Computed values

Task: estimate the HSE06 result for a pair made of S on a lattice site and S on a lattice site in silicon (charge +1, spin 1/2, about D3d symmetry, nucleus: Si with 4 Si at 2.35 to 2.37 Å, 5.91 Å from the atom with the most spin, mean of 12 alike) (remark: probably depends on the cell's size; sensitive to the k-mesh; the isotropic part lacks core polarization).
Answer: isotropic ²⁹Si hyperfine coupling a -10.9 MHz and axial ²⁹Si hyperfine coupling b (A∥ = a + 2b) -0.37 MHz